We ran r²SCAN+rVV10 on MoS₈W₂Zr in P3m1, No. 156 (fixed W₂TiMoS₈ cell) and found that its density of states within about 0.4 eV of the Fermi energy is 0.127 states/eV per atom.